crystal	system	functional	remark	result
Mo-on-Mo(111) thermal ALD (MoO2(acac)2 → H2)	doses: 10 Pa for 2 s then 100 Pa for 10 s, with 5 s purges, acac: acetylacetonate	a mean-field microkinetic model on r²SCAN+rVV10//rev-vdW-DF2 (worse than guessing on published processes)	this model missed its lab check; the precursor already loosens a ligand as it lands; the model has no sink for the precursor's carbon, so any that stays limits growth; no growth of Mo, with solid MoC favoured; that may be false, as this functional puts deposition too far uphill	net number of Mo atoms deposited per unit area per cycle at 200 °C 0.00 atoms/nm²; net number of Mo atoms deposited per unit area per cycle at 300 °C 0.015 atoms/nm²; net number of Mo atoms deposited per unit area per cycle at 400 °C 0.00 atoms/nm²
thermal ALD of MoSi2 on Mo/Si-terminated tetragonal MoSi2(110) from Mo((CH3)3CN)2(N(CH3)2)2, then SiH2I2	doses: 10 Pa for 2 s then 100 Pa for 10 s, with 5 s purges	a mean-field microkinetic model on r²SCAN+rVV10//rev-vdW-DF2 (worse than guessing on published processes)	this model missed its lab check; growth from the precursor alone may be false; the model has no sink for the precursor's carbon, so any that stays limits growth; some by-products' volatility is assumed; saturation is unsure, as dense layers rebuild the surface; no growth of MoSi2, with solid Si3N4 favoured; that may be false, as this functional puts deposition too far uphill	net number of Mo atoms deposited per unit area per cycle at 400 °C 0.00 atoms/nm²; net number of Si atoms deposited per unit area per cycle at 400 °C 0.00 atoms/nm²